GaInAs2 (P3m1, trigonal), biaxial ε_∥ = -1.6%, (0001) plane by GFN1-xTB (tight binding) (remark: without LO-TO splitting) -> top optical phonon 259 cm-1
Sn2SrPbO6 (Fm-3m, cubic) by DFT (r2SCAN) -> energy of formation -2.0 eV/atom
SiGe5N8 (Pm, monoclinic), biaxial ε_∥ = +0.75%, (001) plane by DFT (PBEsol) -> mean electron mass 0.29 m_e
BiSbSe3, sheet, +1.2% biaxial strain in its plane by DFT (PBE) -> ionization energy 5.8 eV
Pt2SSeTe2 (Pm), +2% biaxial strain in the (001) plane, other dimensions held by DFT-LDA -> density of states within about 0.2 eV of the Fermi level 0.329 states/eV per atom
Na2Be3S4 (P-6m2), +2.4% biaxial strain in the (0001) plane, other dimensions held by DFT (PBEsol) (remark: doubtful) -> hole mass (harmonic mean over directions) 0.781 m_e
Zn2CdCuO4 (Pm, monoclinic) by MACE-MPA-0 (machine-learned potential) -> volume 13 Å³/atom
AuCl (P63mc) by DFT (PBE) (remark: doubtful: it relaxed to a cell whose proportions differ from the given one's by over 8%) -> theoretical smallest direct gap 0.272 eV
TiZnO3 (Pna21, orthorhombic), biaxial ε_∥ = -1.5%, (001) plane by PET-OMat-S+D3(BJ) (machine-learned potential) (remark: without LO-TO splitting) -> top optical phonon 769 cm-1
AlIn3Sb2Bi2 (Fmm2, orthorhombic), ε_[010] = +1%, uniaxial by DFT (PBE) -> lattice constant a 9.610 Å, lattice constant b 9.777 Å, lattice constant c 10.11 Å, density 7.223 g/cm³, mean distance to the nearest neighbour 2.955 Å, shortest distance from Al to its first shell of neighbours 2.844 Å
rock-salt BP by DFT (PBEsol) -> density of states within about 0.2 eV of the Fermi level 0.374 states/eV per atom, mean Fermi velocity 10.94 10⁵ m/s, energy relative to the zinc blende structure 981.9 meV/atom
Zn3HgCdTe5 (Cc, monoclinic) by PET-OMAD-S (machine-learned potential) -> energy of formation -0.3 eV/atom
MgCaAsI (Pmm2, orthorhombic), biaxial ε_∥ = +0.5%, (001) plane by PBE+D3 -> volume 36 Å³/atom
AuAgTe (Cmcm, orthorhombic), ε_[001] = -4.5%, uniaxial by DFT (PBEsol) -> longest distance from Au to its first shell of neighbours 2.924 Å, mean transverse strain 0.632 %
ZrTiCoSi2 (I-4m2) by DFT-LDA -> theoretical band gap 0.0 eV
alpha-LiH2N, at 2 GPa by DFT (PBEsol) -> mean electron mass 0.56 m_e
ZrHfS4, ultrathin sheet, in the HfTiS4 lattice by DFT (PBE) (remark: doubtful) -> mean electron mass 0.36 m_e
Al2Ga3InN6 (P-4m2, tetragonal), biaxial ε_∥ = -1.5%, (110) plane by DFT (PBE) -> energy relative to the unstrained cell 4.139 meV/atom, mean in-plane stress, positive in tension -3.768 GPa
Pb5AgLa (P4/mmm, tetragonal), biaxial ε_∥ = -0.75%, (001) plane by DFT (PBE) -> volume 31 Å³/atom
Pt3PdGe4 (Pm, monoclinic) by DFT (PBE) -> density of states within about 0.2 eV of the Fermi level 0.274 states/eV per atom
NbTiCN (P4/mmm, tetragonal) by DFT (PBE) -> density of states within about 0.2 eV of the Fermi level 0.378 states/eV per atom, mean Fermi velocity 7.242 10⁵ m/s
Zn2MgTe3 (P3m1, trigonal) by SevenNet-l3i5 (machine-learned potential) -> energy of formation -0.6 eV/atom
Ta2Mo2SeTe7 (Pm), +0.75% biaxial strain in the (001) plane by DFT-LDA -> density of states within about 0.4 eV of the Fermi level 0.475 states/eV per atom
BiSbSe2Te, ultrathin sheet, biaxially strained in plane by +1% by DFT (PBE) -> energy relative to the unstrained cell 1.271 meV/atom, mean in-plane stress, positive in tension 0.748 N/m